- Nb1 O8 Ta1 Y2 (P1), F_O defect (site 3 of 8), 1 in 24: vdW-DF3-opt1 calculated largest energy gap near the Fermi level 3.348 eV, calculated HOMO-LUMO gap 0.000 eV
- Y2Pt2In3 (C2/m): PET-OMAD-S (machine-learned potential) VRH shear modulus G 33.81 GPa, Young's modulus E in the Hill approximation 90.50 GPa, isotropic Poisson ratio (VRH) 0.338, longitudinal acoustic velocity (polycrystalline average) 3.715 km/s, polycrystalline transverse sound velocity 1.836 km/s, elastic Debye temperature θ_D 220.4 K
- MnFe2PdNi2 (P4/mmm), (110) surface, 3.7 Å film: r²SCAN (remark: doubtful) spin polarisation in the vicinity of the Fermi level -65.99 %
- KAcCl4 (P4/mmm), Na substituting for K, 25% Na: MGGAC calculated largest energy gap near the Fermi level 5.505 eV, calculated HOMO-LUMO gap 5.505 eV